Compound & Symmetry & Theory & Magnetic moment per atom [Bohr magnetons per atom] \\
\hline
BeIBr & Pmc2_1 & rev-vdW-DF2 & 0.00 \\
AlGaLa & P-6m2 & r2SCAN meta-GGA & 0.00 \\